Calculated properties

Fe31Pd32P (space group I4/mmm) by r2SCAN meta-GGA => formation energy from the elements -0.12 eV per atom
VFe3Si2 (space group #164) by r2SCAN meta-GGA => total magnetic moment per atom 0.00 μ_B/atom
ThMgIn2 (space group #123) by r2SCAN meta-GGA => rigidity modulus 40 GPa, Young's modulus 100 GPa
HfTaN2 (space group #57), neutral missing N atom, N-rich by r2SCAN meta-GGA => ΔE_f 3.06 eV
Mg3CdS4 (space group Cmmm) by HSE06 hybrid DFT => computed E_g^dir 2.75 eV, computed band gap in the presence of spin-orbit coupling 2.68 eV
CsCl-type YIn by r2SCAN meta-GGA => formation energy from the elements -0.60 eV per atom
K2RuO4 (space group Pnma) by r2SCAN meta-GGA => computed band gap 1.34 eV
BeHgSi2P4 (space group #82) by r2SCAN meta-GGA => incompressibility 92 GPa